Computed values

Cu2MoSe4, ultrathin sheet by LDA => ionization potential 5.45 eV
PbGe2Br6, neutral vacant bromine site (Va_{Br}) (next to 3 Ge) in a sheet, 27-atom cell by HISS => ionization potential 5.15 eV